{"compound": "diamond (carbon)", "system": "biaxial ε∥ = -2.4%, (110) plane", "method": "CAM-B3LYP", "calculated Eg^dir [eV]": 9.859, "E(ε) − E(0) [meV per atom]": 28.30, "direction-averaged in-plane stress σip (positive for tension) [GPa]": -34.73, "expt.": "unstrained C (diamond, Fd-3m): smallest direct gap 7.5 eV (approximate)"}